Crystal	Space group	System	Theory	Result
ClSbSe	No. 12	2D sheet, layer number N = 1	r2SCAN+D3(BJ)	ionization potential 6.27 eV
AuHfPd2	No. 123	(110) surface plane, 9.7 Å thick film	r2SCAN	average distance from each atom to its closest neighbor 2.718 Å; film thickness (nucleus to nucleus) 7.668 Å; minimum distance between any two atoms 2.671 Å